Computed values

tetragonal Co5Pt4Ti (P4/mmm, #123) / PET-OMat-S (machine-learned potential) / lowest q = 0 optical phonon frequency ν_opt (minus sign if imaginary) 56.37 cm^-1
Ta6MoW4Cu (Imm2) / DFT-PBEsol / cell volume per atom 16 A^3/atom
tetragonal NiOTe (P4/nmm, #129) / OFR2 / N(E) within ~0.4 eV of EF 0.725 states/eV per atom
In2SnGeGa2Se6 (Amm2) / PET-OMat-S (machine-learned potential) (remark: without LO-TO splitting) / highest Γ-point phonon frequency 147 cm^-1